| Crystal | Symmetry | Method | Result |
|---|---|---|---|
| Y2NiCoO6 | P21/c | r2SCAN+U | bulk/shear modulus ratio 2.39; compressional wave velocity 7.00 km s⁻¹; vt 3.63 km s⁻¹; mean sound speed 4.06 km s⁻¹; θD 550 K; minimum lattice contribution to the thermal conductivity 1.6 W/(m·K) |
| La3Ba2Se6 | C2/m | r2SCAN+rVV10 | absorptive part of the interband relative permittivity at 0.5 eV 0.49; absorptive part of the interband relative permittivity at 0.75 eV 0.13; absorptive part of the interband relative permittivity at 1 eV 0.30; absorptive part of the interband relative permittivity at 1.25 eV 0.45; absorptive part of the interband relative permittivity at 1.5 eV 0.44; absorptive part of the interband relative permittivity at 2 eV 0.61 |
| Sr2PtRuO6 | C2/m | r²SCAN | atomic volume 12.4 Å3/atom |
| AuIn5 | C2/m | r²SCAN | minimum Au–In interatomic distance 2.88 Å; first-neighbor distance r(In–In) 2.97 Å |
| In3Sc5 | P63/mcm | r²SCAN | E_f -0.46 eV per atom |
| hexagonal RbMnCl3 | P63/mmc | r2SCAN+U+rVV10 | electron band mass 9.90 m0 |
| NiAu2GeO4 | P2/m | r2SCAN+U shifted to the HSE06 gap | long-wavelength refractive index 2.66; ε∞ 7.06; real part of the complex refractive index at 589 nm 2.89; zero-frequency electronic birefringence Δn(0) 0.404; optical birefringence at 589 nm 0.630; photon energy hν at the 1 per micron onset of direct absorption 2.55 eV |
| SnPTe3 | Pc | r2SCAN + SOC | valence-band spin splitting 66 meV; conduction-band spin splitting 30 meV |
| Y4CS3 | Cmmm | r²SCAN | 4d-projected electron count per Y site in the occupied bands 2.0; 2p-projected electron count per C site in the occupied bands 3.4; mean energy of the filled carbon 2p states measured from the Fermi level -2.32 eV; 3p-projected electron count per S site in the occupied bands 4.7; mean energy of the filled sulfur 3p states measured from the Fermi level -5.10 eV |
| Bi6Sr4Se13 | P21/m | HSE06 | computed band-gap energy 0.89 eV |
| Al9Mn2La | P6/mmm | r²SCAN | magnetization M 0.00 μB per atom |
| CrAl3Zn2O8 | R-3m | r2SCAN+U shifted to the HSE06 gap | index of refraction at 589 nm for light polarized perpendicular to the c-axis 1.82; refractive index nc at 589 nm 1.87 |